DFT results

At the r2SCAN molecular dynamics level, the recoil ejection of TiH from the surface of H/TiN(100) at a coverage of 8.4 atoms/nm² on the initially bare surface (TiH given 8.8 eV along the outward surface normal as one unit, bound to the surface by 4 Ti-N and 1 Ti-H bonds, Ti 2.78 Å beneath the top atom, 0.71 nm² cell, T = 0 K, one MD run) shows a magnetic moment within the TiH's atomic spheres (at 8.8 fs) of 0.00 μB, a magnetic moment within the TiH's atomic spheres (at 19.1 fs) of 0.98 μB, a magnetic moment within the TiH's atomic spheres (at 29.49 fs) of 1.40 μB, a magnetic moment within the TiH's atomic spheres (at 42.99 fs) of 1.72 μB, a magnetic moment within the TiH's atomic spheres (at 60.99 fs) of 1.98 μB and a magnetic moment within the TiH's atomic spheres (at 81.99 fs) of 2.05 μB.